Computed values

r2SCAN+rVV10 predicts that FeBr2·2H2O (C2/m, No. 12) has a theoretical density of 3.41 g/cm³, an E_compound − E_competing phases of -22 meV/atom and an E_coh of 3.51 eV atom⁻¹.
r²SCAN gives Rb2KRhF6 (Fm-3m, No. 225) a bulk elastic modulus of 43 GPa.